Simulation summary

* zinc blende BN, (V_N–Be_B) defect complex, charge -1, spin 1/2, about Cs symmetry, nucleus: B with 3 N at 1.54 to 1.62 Å, 2.67 Å from the atom with the most spin, mean of 2 alike: r2SCAN on HSE06 geometries ¹¹B quadrupolar coupling constant CQ -0.53 MHz, net unpaired spin inside the atomic Voronoi polyhedron 0.103 electrons
* 4H-SiC (P63mc), (Be_Si–B_Si) defect complex, 4H polytype, charge 0, spin 1/2, on the hexagonal site of Si and the hexagonal site of Si, about C1 symmetry, nucleus: B with 4 C at 1.60 to 1.91 Å, part of the defect, 3.54 Å from the atom with the most spin: HSE06 hybrid DFT (remark: the cell is far too small for this state) ¹¹B quadrupolar coupling constant CQ 1.76 MHz, η_EFG 0.21, net unpaired spin inside the atomic Voronoi polyhedron 0.002 electrons, p contribution to the site's PAW-sphere spin magnetisation 0.002 electrons